Calculated properties

monoclinic ZrO2 (No. 14), Ge_Zr-Ga_Zr pair, charge 0, spin 1/2, about C1 symmetry, nucleus: Zr with 7 O at 2.02 to 2.37 Å, 2.37 Å from the atom with the most spin
functional: HSE06
remark: a lower, rearranged state exists; the isotropic part lacks core polarization
⁹¹Zr anisotropic hyperfine coupling constant b (A∥ = a + 2b): -2.25 MHz